{"compound": "low-cristobalite SiO2 (101) facet terminated by single silanols at 4.9/nm²", "system": "Zr atom (in Cl2H2NZr; bonded to N and 2 Cl, and to 2 O of the surface) of the adsorbed product of the step O-ZrCl3* + NH3 → O-ZrCl2(NH2)* + HCl (earlier: ZrCl4 binds at O-H and loses Cl as HCl), surface concentration Γ = 0.61 nm⁻²", "method": "r2SCAN+rVV10", "remark": "the product may have lower forms", "bond length Zr-N [Å]": 2.07, "shortest bond length Zr-Cl [Å]": 2.35, "longest bond length Zr-Cl [Å]": 2.42, "shortest bond length Zr-O (to the surface) [Å]": 1.94, "longest bond length Zr-O (to the surface) [Å]": 2.41, "height above the adsorbate-free surface's top heavy atom [Å]": 1.3}